DFT results

interstitial H near the interface of nitrided SiO2 on the polar faces of 4H-SiC, 1.2 Å into the amorphous SiO2 from interface 2, the C face, (000-1), of 4H-SiC against nitrided SiO2, bonded to 1 N at charge +1, bonded to 1 O at charge -1
functional: HSE06
remark: one site in one model; shallow levels aren't counted; the H stays a proton, with its electrons on the stack's own atoms; its depth differs with its charge
stable charge with the Fermi level at the VBM of 4H-SiC: 1 e
stable charge with the Fermi level at the CBM of 4H-SiC: -1 e